Computed values

| Compound | Space group | Theory | Unscreened Drude plasma energy [eV] | ħω of the lowest plasmon [eV] | Spectral width of the transmission window above the plasmon [eV] | Opaque-surface solar absorptance α_sol [%] | Fraction of daylight transmitted by a 10-nm-thick film [%] | Mean imaginary dielectric constant ε₂ due to interband transitions at wavelengths of 800 to 2500 nm |
|---|---|---|---|---|---|---|---|---|
| Ra₂CaReO₆ | Fm3̄m, #225 | r2SCAN meta-GGA | 1.29 | 0.93 | 2.23 | 81 | 95 | 0.24 |